DFT results

Co2Ge2Ni (Pmma, #51), gold dopant on a cobalt site (10-fold site), 1-in-12 replacement by DFT (PBEsol) => energy of substitution 1.55 eV
As2CdRb2Sr (P-4m2, #115), lithium dopant on a cadmium site, 1-in-4 replacement by PET-OMat-S (machine-learned potential) => energy of substitution 0.14 eV
half-Heusler TiPtGe (F-43m), Mg substituting for Ti, 1 in 8 by DFT (PBEsol) => energy of substitution 1.63 eV
Ca2Ir2GaAl (C2/c), Ru substituting for Ir, 1 in 8 by optB88-vdW (remark: doubtful: it includes the strain energy of another functional's geometry) => energy of substitution 1.11 eV
CCdN2 (R-3m, #166), germanium dopant on a carbon site, 1-in-16 replacement by HSE06 hybrid DFT (remark: doubtful: it includes the strain energy of another functional's geometry) => energy of substitution 3.33 eV
BaLi2SSe3Si (Cm, #8), antimony dopant on a selenium site (site 1 of 2), 1-in-12 replacement by WC (remark: doubtful: it includes the strain energy of another functional's geometry) => energy of substitution 2.99 eV
monoclinic P2Zn, mercury dopant on a zinc site (site 2 of 2), 1-in-16 replacement by PET-OMat-S (machine-learned potential) => energy of substitution 0.98 eV
CdHg2S3 (C2, #5), zinc dopant on a mercury site, 1-in-8 replacement by vdW-DF-C09 (remark: doubtful: it includes the strain energy of another functional's geometry) => energy of substitution -0.62 eV
Mo2Se2Te4V (P3m1, #156), arsenic dopant on a selenium site (site 1 of 2), 1-in-8 replacement by r2SCAN meta-GGA (remark: doubtful: it includes the strain energy of another functional's geometry) => energy of substitution 1.01 eV
BaIr2Sn2 (Cmme, #67), aluminum dopant on a tin site (4-fold site), 1-in-12 replacement by AM05 (remark: doubtful: it includes the strain energy of another functional's geometry) => energy of substitution -0.18 eV
GaIrMgTi (F-43m, #216), tantalum dopant on a titanium site, 1-in-16 replacement by SevenNet-l3i5 (machine-learned potential) => energy of substitution 0.72 eV
Mo4NbP6Ta (P-6m2, #187), arsenic dopant on a phosphorus site (next to 3 Mo and 3 Ta), 1-in-18 replacement by optB88-vdW (remark: doubtful: it includes the strain energy of another functional's geometry) => energy of substitution 0.94 eV
B2Mo2Ta (P4/mbm, #127), aluminum dopant on a boron site, 1-in-12 replacement by r2SCAN meta-GGA => energy of substitution 1.75 eV
Y3Ag3Si2Ge (P31m), As substituting for Si, 1 in 6 by vdW-DF-C09 (remark: doubtful: it includes the strain energy of another functional's geometry) => energy of substitution -0.75 eV
AuInSn (F-43m, #216), zinc dopant on an indium site, 1-in-8 replacement by r2SCAN+D3(BJ) => energy of substitution 0.13 eV
Al2GaN5Sc2 (R3m, #160), cadmium dopant on an aluminum site (site 2 of 2), 1-in-8 replacement by DFT (PBEsol) => energy of substitution 5.71 eV
Ir3Si (I4/mcm, #140), bismuth dopant on a silicon site, 1-in-8 replacement by MACE-MPA-0 (machine-learned potential) => energy of substitution 3.77 eV
BaBiO3 (R3), Se substituting for Bi (site 2 of 2), 1 in 8 by r2SCAN+D3(BJ)-ATM => energy of substitution 1.03 eV
Nb3Ti13 (Amm2, #38), tantalum dopant on a titanium site (site 1 of 7), 1-in-26 replacement by r2SCAN meta-GGA => energy of substitution 0.09 eV
Al4ScTa (F-43m, #216), hafnium dopant on a scandium site, 1-in-4 replacement by MACE-MPA-0 (machine-learned potential) => energy of substitution 0.04 eV
perovskite YTiO3 (Pnma), Si substituting for O (4-fold site), 1 in 24 by MACE-MPA-0 (machine-learned potential) => energy of substitution 8.16 eV
chalcopyrite AgGaSe2 (I-42d), Re substituting for Ga, 1 in 8 by DFT (PBEsol) => energy of substitution 3.56 eV
HfN4Ti5 (P-1, #2), sulfur dopant on a nitrogen site (next to 1 Hf and 5 Ti), 1-in-12 replacement by GAM (remark: doubtful: it includes the strain energy of another functional's geometry) => energy of substitution 2.03 eV
L12 Fe3Pt (Pm-3m, #221), lead dopant on an iron site, 1-in-24 replacement by HSE06 hybrid DFT (remark: doubtful: it includes the strain energy of another functional's geometry) => energy of substitution 0.11 eV
Ge2NaPd3 (Imma, #74), copper dopant on a palladium site (site 2 of 2), 1-in-18 replacement by r2SCAN meta-GGA => energy of substitution 1.10 eV
As4MoP4Ta3 (Cm, #8), niobium dopant on a tantalum site (next to 5 As, 3 P and 3 Ta), 1-in-9 replacement by r2SCAN+SOC (remark: doubtful: it includes the strain energy of another functional's geometry) => energy of substitution -0.17 eV
Hf3Zr2Ge3 (P63/mcm), In substituting for Ge, 1 in 12 by r2SCAN meta-GGA => energy of substitution 1.59 eV
Cl3CoRb (P63/mmc, #194), bismuth dopant on a cobalt site, 1-in-6 replacement by HSE06 hybrid DFT (remark: doubtful: it includes the strain energy of another functional's geometry) => energy of substitution 2.26 eV
CFe2Ga2Y (P4/mmm, #123), zirconium dopant on an yttrium site, 1-in-4 replacement by r2SCAN meta-GGA => energy of substitution 0.56 eV
CsCl-type RuTi, gadolinium dopant on a titanium site, 1-in-16 replacement by DFT (PBEsol) => energy of substitution 2.09 eV
Cr3Si-type Mo3Sn, lead dopant on a tin site, 1-in-8 replacement by BEEF-vdW (remark: doubtful: it includes the strain energy of another functional's geometry) => energy of substitution 1.61 eV
S3V2 (P-1, #2), chlorine dopant on a sulfur site (site 2 of 3), 1-in-18 replacement by SevenNet-l3i5 (machine-learned potential) (remark: doubtful) => energy of substitution 0.02 eV